DFT results

Task: estimate the GGA-PBEsol result for P_O (3-fold site) in β-CoSO4 (1 in 32) (remark: not the ground state).
Answer: total magnetic moment per cell 21 Bohr magnetons and highest spin moment of any atom 2.536 Bohr magnetons

Q: What does r2SCAN+rVV10 give for neutral V_Zn (site 4 of 4) in trigonal CdZn2Te3 (P3m1, trigonal) (36-atom cell) (remark: doubtful: the moment doesn't fit the electron count, so bands are partly filled on this k-mesh)?
A: The total magnetic moment per cell is 0.706 Bohr magnetons and the highest spin moment of any atom is 0.079 Bohr magnetons.

Task: estimate the LDA result for C_N (next to 3 Al and 1 In) in orthorhombic In3Al4N7 (Imm2, orthorhombic) (1 in 14) (remark: doubtful: the moment doesn't fit the electron count, so bands are partly filled on this k-mesh).
Answer: total magnetic moment per cell 0.881 Bohr magnetons and highest spin moment of any atom 0.454 Bohr magnetons

Task: estimate the r2SCAN+D3(BJ)-ATM result for a neutral vanadium-on-Cu antisite defect (2-fold site) in monoclinic BaH2Cu3V2O10 (C2/m, monoclinic) (36-atom cell) (remark: not the ground state).
Answer: total magnetic moment per cell 6 Bohr magnetons